DFT results

Formula	Space group	System	Method	Remark	Result
hexagonal CaZnOS	P63mc, #186	N on the S site (NS)	r²SCAN with HSE06 band edges	-	PL band width W(300 K) for electron capture by the 0 state 0.61 eV
monoclinic (NH4)3Ga2(PO4)3(110) surface	C2/c, #15	HO-terminated, with HO and N2H2P beneath, from the bulk band edges	r2SCAN meta-GGA	-	EA 1.65 eV
langasite-type Ca3Al3NbSi2O14	-	Ti on the Nb site (TiNb)	HSE06 hybrid DFT	further charges may be stable	(0/−1) charge transition level above the VBM 1.11 eV; (0/−1) charge transition level below the CBM 4.48 eV
monoclinic YWN3	C2/c, #15	C on the N site (CN), Wyckoff position 8f (0.14, 0.5, 0.44)	HSE06 hybrid DFT	further charges may be stable	(+3/−1) charge transition level above the VBM 1.44 eV; (+3/−1) charge transition level below the CBM 1.94 eV
tetragonal DyNbO4	I41/a, #88	Tb on the Dy site (TbDy), at the chemical potential limit most favorable to the defect	r²SCAN with HSE06 band edges	further charges may be stable	formation energy (EF = Eg/2) -0.01 eV
orthorhombic Ta2Pt3Se8	Pbam, #55	Ta vacancy (VTa), at the chemical potential limit most favorable to the defect	r²SCAN with HSE06 band edges	-	formation energy (EF = Eg/2) 3.28 eV
Ca3Al2N4	C2/c	Mn on Al's site	r²SCAN with HSE06 band edges	-	PL band width W(300 K) for electron capture by the +1 state 0.59 eV
spinel Er2MgSe4	-	Er vacancy (VEr), at the chemical potential limit most favorable to the defect	r²SCAN+rVV10 with HSE06 band edges	further charges may be stable	formation energy (EF = Eg/2) 2.76 eV
triclinic Ag2W2O7	P-1, #2	W self-interstitial (W_i)	HSE06 hybrid DFT	further charges may be stable	(+3/+2) charge transition level above the VBM 1.53 eV; (+3/+2) charge transition level below the CBM 1.33 eV; (+2/+1) charge transition level above the VBM 2.09 eV; (+2/+1) charge transition level below the CBM 0.77 eV; (+1/0) charge transition level above the VBM 2.57 eV; (+1/0) charge transition level below the CBM 0.29 eV
orthorhombic V2O5	Pnma, #62	H at an interstitial site (H_i)	r²SCAN+rVV10 with HSE06 band edges	-	(+1/0) charge transition level above the VBM 2.69 eV; (+1/0) charge transition level below the CBM 0.87 eV
Ca2Al2SiO7	P21	(001) surface, ending in O over CaSiO, from the bulk band edges	r2SCAN meta-GGA	-	ionization energy 7.98 eV
tetragonal Hf3Ni4Bi4	I-42m, #121	C on the Bi site (CBi), crystallographic site 4e, x/a = 0, y/b = 0, z/c = 0.27	r²SCAN with HSE06 band edges	-	number of unpaired electrons in the +1 charge state 0.00; number of unpaired electrons in the 0 charge state 1
rhombohedral alite (Ca3SiO5)	-	O vacancy (VO), crystallographic site 3a located at 0, 0, 0.94	r²SCAN with HSE06 band edges	further charges may be stable; The perfect crystal gains by a distortion that a defect or a carrier set off in another calculation, so it is probably unstable at 0 K, and these numbers are for the undistorted form	E_ZPL (hole capture, initial charge +1) 3.55 eV; E_rel (h⁺ capture at q = +1) 1.54 eV; mean phonon energy ħω for hole capture at q = +1 49 meV; lower bound on the Huang–Rhys factor S for hole capture in charge state +1 31.8; classical hole capture barrier from the configuration coordinate diagram (initial charge +1) 0.65 eV; emission maximum assuming radiative hole capture by a center of charge +1 2.01 eV
monoclinic ZrO2	P21/c, #14	Ca on the Zr site paired with Ta on the Zr site (CaZr–TaZr)	r2SCAN meta-GGA	-	binding energy Eb for (Ca_Zr-Ta_Zr)′ from Ca_Zr′′ + Ta_Zr^{•} (isolated defects minus complex) 0.50 eV; binding energy Eb for (Ca_Zr-Ta_Zr)′′ from Ca_Zr′′ + Ta_Zr^{×} (isolated defects minus complex) 0.16 eV
monoclinic AgGeSiP3(100) surface	Cm, #8	AgP-terminated, with Si beneath and, on the other side, Ge-terminated, with P beneath	r2SCAN meta-GGA	-	mean surface excess energy per unit area 0.78 J m-2; directionally averaged mean tensile surface stress f 2.2 N/m
Ge5Si11	Cm	interstitial H, in the growth that favours it most	r²SCAN with HSE06 band edges	-	formation energy (EF = Eg/2) 2.21 eV